{"formula": "Zn3Se2Te", "sg": "P63mc", "case": "(10-10) surface, 10.6 Å film", "xc": "BEEF-vdW", "remark": "doubtful: it includes the strain energy of another functional's geometry", "surface energy [J m⁻²]": 0.26}
{"formula": "Nb3B4", "sg": "Immm", "case": "(100) surface, 6.3 Å film", "xc": "PET-OMat-S (machine-learned potential)", "surface energy [J m⁻²]": 3.20}
{"formula": "SnHgYb", "sg": "P63mc", "case": "(11-20) facet, 4.8 Å film", "xc": "r²SCAN", "remark": "doubtful: it includes the strain energy of another functional's geometry", "surface energy [J m⁻²]": 0.90}
{"formula": "Ga2Y2Mg", "sg": "P4/mbm", "case": "(100) facet, 7.3 Å film", "xc": "DFT-LDA", "remark": "doubtful: it includes the strain energy of another functional's geometry", "surface energy [J m⁻²]": 1.53}